{"formula": "tetragonal scandium nickel phosphide ScNi2P2 (100)", "sg": "I4/mmm, tetragonal", "case": "3.7 Å thick", "xc": "GGA-PBEsol", "DOS within ~0.2 eV of E_F [states/eV per atom]": 0.842}
{"formula": "cubic lanthanum iron copper oxide LaFe4Cu3O12", "sg": "Im-3, cubic", "case": "neutral La antisite on the Cu site (LaCu), supercell of 40 atoms", "xc": "r²SCAN", "remark": "doubtful", "average outward displacement of the defect's nearest neighbors [Å]": 0.326, "displacement d_max of the most displaced host atom [Å]": 0.328}